DFT results

a bilayer of GaSe-type GaInSe2 (Se-In-Ga-Se from the bottom) on SnSe2 sliding from AbC AbbA to AbC BccB stacking, sites lettered from the bottom, anions in capitals, strained to a common lattice by LDA (remark: not checked against measurements; the LDA lacks long-range dispersion) -> interlayer binding energy (in AbC AbbA stacking) 11.40 meV/Å²
HfSSe (Se-Hf-S from the bottom) on ZrS2 bilayer sliding from AbC AbC to AbC BcA stacking, site order bottom to top, uppercase = anion, coherently strained layers by r2SCAN+rVV10 (remark: not checked against measurements) -> interlayer binding energy in AbC AbC stacking 17.36 meV Å⁻², Eb for sliding from AbC AbC stacking 26.38 meV per unit cell, interlayer sliding barrier per area (AbC AbC start) 2.247 meV Å⁻², sliding energy barrier from AbC BcA stacking 4.21 meV per unit cell, ideal interlayer shear strength for sliding from AbC AbC stacking 436 MPa